First-principles data

Compound; Symmetry; Case; Theory; Remark; Result
InAu₂SbBi₂; No. 160; (112̄0) surface plane, 9.4 Å film; LDA; -; WF 4.53 eV
ZrTiTe4; P2/m; S substituting for Te (next to 1 Ti and 2 Zr), 1 in 16; MACE-MPA-0 (machine-learned potential); doubtful: it includes the strain energy of another functional's geometry; energy of substitution -0.86 eV
Ta₂MoN₃; No. 187; neutral vacant Mo site, 24-atom cell; revTPSS; -; average DOS within approximately ±0.4 eV of the Fermi level 0.317 states/eV per atom
Nb3S4; P63/m; -; HSE06; -; average DOS within approximately ±0.4 eV of the Fermi level 0.286 states/eV per atom
YScTa₂Ir₄P₄; No. 6; -; LDA; doubtful: it includes the strain energy of another functional's geometry; formation enthalpy -0.76 eV per atom
UFe₄Sn₂; No. 136; (100) surface plane, 10.6 Å film; PBEsol; doubtful; "average nearest-neighbour interatomic distance 2.286 Å; film thickness (nucleus to nucleus) 10.42 Å; shortest interatomic distance d_min 2.072 Å"
Sn₂SiGe₂; No. 12; (110) surface plane, 9.7 Å film; HSE06; doubtful; average DOS within approximately ±0.2 eV of the Fermi level 0.385 states/eV per atom
Ta3Nb4Rh; P4/mmm; (110) surface, 6.9 Å film; r2SCAN; -; WF 4.54 eV
ZrV₂Ge₂; No. 127; -; r2SCAN; -; atomic volume 15.7 A^3/atom
Pd₅Sn; No. 12; -; HSE12; -; average DOS within approximately ±0.2 eV of the Fermi level 0.320 states/eV per atom
Ag₃Br₂Cl₂; No. 2; substitutional I impurity at the Br site, 1 in 10; PBEsol; -; average DOS within approximately ±0.4 eV of the Fermi level 0.397 states/eV per atom
MnCoSe₂; No. 115; two-dimensional structure, 2 layers; rVV10; doubtful; net magnetization 0.33 Bohr magnetons per atom